{"compound": "Co2AgCu", "space_group": "Pmma", "method": "HSEsol", "remark": "doubtful: the cells may be in different spin or electronic states, so their differences needn't come from the stated change", "magnetic moment [μB/atom]": 0.95}